Calculated properties

crystal	system	functional	remark	qB(reacting Cu, TS) from Bader charge analysis [e]	qB(reacting Hf, TS) from Bader charge analysis [e]	qB(reacting I, TS) from Bader charge analysis [e]
clean (111) surface of copper	reaction HfI4 → HfI3* + I* at a full inhibitor layer of butanethiol (bound by BuSH → C4H9S* + ½ H2; 6.1 per nm²), less one molecule per cell,, 1.48 nm² cell	r²SCAN+rVV10	includes a rearrangement of the surface; the inhibitors move aside, over an unknown barrier	0.08	1.97	-0.33